First-principles data

EAM (force field) run on B19 TiPt in Pmma, (001) surface, 4.8 Å film finished: surface energy = 1.63 J/m2
LDA run on FeCo2 in P-3m1, no. 164, (11-20) face, thickness t = 6.2 Å (remark: doubtful: it includes the strain energy of another functional's geometry) finished: surface energy = 3.12 J/m2
PBE+D3(BJ) run on orthorhombic tridymite (SiO2) in C2221, (110) surface, 13.2 Å film (remark: doubtful: it includes the strain energy of another functional's geometry) finished: surface energy = 1.85 J/m2; vs measured: SiO2 (amorphous): mean surface energy = 0.26 J/m² (siloxane (Si-O-Si) surface)
PBE run on Ta2Nb3CN4 in I4/mmm, no. 139, (110) face, thickness t = 4.4 Å (remark: doubtful: it includes the strain energy of another functional's geometry) finished: surface energy = 1.15 J/m2
MACE-MPA-0 (machine-learned potential) run on hcp nickel, (0001) face, thickness t = 22.1 Å finished: surface energy = 2.56 J/m2; vs measured: Ni (Fm-3m): mean surface energy = 1.73 J/m²
PBEsol run on GaAlP2 in R3m, (11-20) surface, 5.8 Å film finished: surface energy = 0.99 J/m2
PBEsol run on MgCo3O4 in C2/m, no. 12, (100) face, thickness t = 9.5 Å (remark: not the ground state) finished: surface energy = 1.30 J/m2
SevenNet-l3i5 (machine-learned potential) run on zinc tungstate in P2/c, no. 13, (010) face, thickness t = 5.8 Å finished: surface energy = 0.30 J/m2
PET-MAD-S 1.6 (machine-learned potential) run on Sn2Sb2SeTe4 in Cm, no. 8, (010) face, thickness t = 12.2 Å finished: surface energy = 0.11 J/m2
PBEsol run on aluminum antimonide, (110) face, thickness t = 8.7 Å finished: surface energy = 0.63 J/m2
PBEsol run on MoCoSi in F-43m, no. 216, (110) face, thickness t = 9.8 Å (remark: doubtful: it includes the strain energy of another functional's geometry) finished: surface energy = 2.14 J/m2
PBEsol+D3 run on Mg3ZnCd2Te6 in Cm, no. 8, (010) face, thickness t = 6.8 Å (remark: doubtful: it includes the strain energy of another functional's geometry) finished: surface energy = 0.51 J/m2
r2SCAN run on HgZnSe2 in P3m1, no. 156, (11-20) face, thickness t = 4.1 Å finished: surface energy = 0.18 J/m2
PET-MAD-S 1.6 (machine-learned potential) run on Ruddlesden-Popper Ba2ZrS4, (100) face, thickness t = 7.4 Å finished: surface energy = 0.58 J/m2
PBEsol run on Al2PAs in R3m, (11-20) surface, 9.9 Å film finished: surface energy = 0.88 J/m2
PBE run on TiNbO4 in I-4m2, (100) surface, 5.9 Å film (remark: doubtful: it includes the strain energy of another functional's geometry) finished: surface energy = 0.67 J/m2
r2SCAN run on Mg4ZnS5 in C2/m, (100) surface, 21.2 Å film (remark: doubtful: it includes the strain energy of another functional's geometry) finished: surface energy = 1.24 J/m2
r2SCAN run on rutile-type zirconia, (001) face, thickness t = 4.8 Å (remark: doubtful: it includes the strain energy of another functional's geometry) finished: surface energy = 2.29 J/m2; vs measured: ZrO2 (monoclinic, P21/c): mean surface energy = 1.9 J/m² (surface enthalpy, derived from calorimetric data)
SevenNet-0 (machine-learned potential) run on VW3Si8 in Immm, no. 71, (010) face, thickness t = 11.8 Å finished: surface energy = 1.13 J/m2
PBEsol run on WC-type niobium nitride, (11-20) face, thickness t = 5.9 Å (remark: doubtful: it includes the strain energy of another functional's geometry) finished: surface energy = 3.12 J/m2
PET-OMAD-S (machine-learned potential) run on ZrWN2 in P-6m2, no. 187, (11-20) face, thickness t = 7.3 Å finished: surface energy = 1.04 J/m2
LDA run on TiVSi4 in F222, no. 22, (110) face, thickness t = 6.1 Å (remark: doubtful: it includes the strain energy of another functional's geometry) finished: surface energy = 2.70 J/m2
revTPSS run on PbSb2O6-type calcium metaantimonate in P-31m, no. 162, (11-20) face, thickness t = 10.5 Å (remark: doubtful: it includes the strain energy of another functional's geometry) finished: surface energy = 1.36 J/m2
PBEsol run on δ-tungsten mononitride in P-6m2, no. 187, (11-20) face, thickness t = 4.3 Å finished: surface energy = 2.26 J/m2
LDA run on gallium niobate in C2/m, no. 12, (100) face, thickness t = 17.9 Å (remark: doubtful: it includes the strain energy of another functional's geometry) finished: surface energy = 1.48 J/m2
WC run on rock-salt barium sulfide in Fm-3m, no. 225, (110) face, thickness t = 8.9 Å (remark: doubtful: it includes the strain energy of another functional's geometry) finished: surface energy = 0.68 J/m2
PBE+D4 run on orthorhombic InS in Pnnm, (001) surface, 3.9 Å film (remark: doubtful: it includes the strain energy of another functional's geometry) finished: surface energy = 0.33 J/m2
r2SCAN run on Ir2Co3 in Immm, no. 71, (001) face, thickness t = 6.5 Å (remark: doubtful: it includes the strain energy of another functional's geometry) finished: surface energy = 2.71 J/m2
LDA run on NbFeSb in F-43m, (110) surface, 10.5 Å film (remark: doubtful: it includes the strain energy of another functional's geometry) finished: surface energy = 2.36 J/m2
PET-OMat-S (machine-learned potential) run on Mg5In in P-62m, no. 189, (10-10) face, thickness t = 9.6 Å finished: surface energy = 0.66 J/m2
PBEsol run on B2NP in R3m, (11-20) surface, 8.7 Å film finished: surface energy = 0.61 J/m2
PBEsol run on Fe5Co2 in C2/m, no. 12, (110) face, thickness t = 3.8 Å finished: surface energy = 2.86 J/m2